According to HSE06, an Y-on-Hf substitution complexed with a S-on-O substitution in monoclinic HfO₂ (P2₁/c) (charge 0, spin 1/2, on the O site with 3 Hf at a mean 2.08 Å, about C1 symmetry, nucleus: Y with 6 O at 2.16 to 2.32 Å and 1 S at 2.90 Å, part of the defect, 2.9 Å from the atom with the most spin) (remark: this charge is never the stable one; the isotropic part lacks core polarization) has a ⁸⁹Y principal hyperfine coupling constant (smallest in magnitude) of -2.94 MHz, an yttrium-89 principal hyperfine coupling of intermediate magnitude of -3.02 MHz and a largest-magnitude principal component of A(⁸⁹Y) of -7.91 MHz. At the HSE06 level, a missing Y atom complexed with a Si-on-Y substitution in cubic Y₂O₃ (charge -1, spin 1/2, on the Y site with 6 O at a mean 2.28 Å and the Y site with 6 O at a mean 2.28 Å, about C1 symmetry, nucleus: Y with 6 O at 2.24 to 2.33 Å, 4.96 Å from the atom with the most spin) (remark: this charge is never the stable one; the isotropic part lacks core polarization) shows a ⁸⁹Y principal hyperfine coupling constant (smallest in magnitude) of -0.64 MHz, an yttrium-89 principal hyperfine coupling of intermediate magnitude of -0.65 MHz and a largest-magnitude principal component of A(⁸⁹Y) of -1.86 MHz.